DFT results

formula; symmetry; system; theory; remark; result
ZnCoZr; No. 189; -; r2SCAN meta-GGA; doubtful: the cells may be in different spin or electronic states, so their differences needn't come from the stated change; "density of states within about 0.4 eV of the Fermi level 0.833 states/eV per atom; shear modulus (Hill average) 35.37 GPa; Young's modulus (Hill average) 98.29 GPa"
Ru₂YbGe₂; No. 139; neutral Yb vacancy defect (VYb), 25-atom host supercell; HSE06 hybrid DFT; -; density of states within about 0.4 eV of the Fermi level 0.641 states/eV per atom
Ni₆MnSb; No. 187; -; DFT (PBEsol); not the ground state; "density of states within about 0.4 eV of the Fermi level 1.105 states/eV per atom; spin polarisation near the Fermi level 5.65 %; shear modulus (Hill average) 75.27 GPa; Young's modulus (Hill average) 200.0 GPa; elastic constant C11 303.1 GPa; elastic constant C12 148.1 GPa"
Ti4InBiN2; P-6m2; O substituting for N, 1 in 8; HISS; -; density of states within about 0.4 eV of the Fermi level 0.410 states/eV per atom
MoNb₆HfN₈; No. 25; vanadium atom occupying a Nb lattice site (site 3 of 6), site fraction 1/12; r2SCAN meta-GGA; -; density of states within about 0.4 eV of the Fermi level 0.249 states/eV per atom
In8Sn3; C2/m; -; HISS; -; density of states within about 0.4 eV of the Fermi level 0.392 states/eV per atom
ZnPt₂Sc; No. 139; neutral antisite Pt on the Zn sublattice (PtZn), 32-atom host supercell; r2SCAN+rVV10; -; density of states within about 0.4 eV of the Fermi level 0.277 states/eV per atom
Sn₂Zn₃Pt₂; No. 194; -; r2SCAN+rVV10; -; density of states within about 0.4 eV of the Fermi level 0.256 states/eV per atom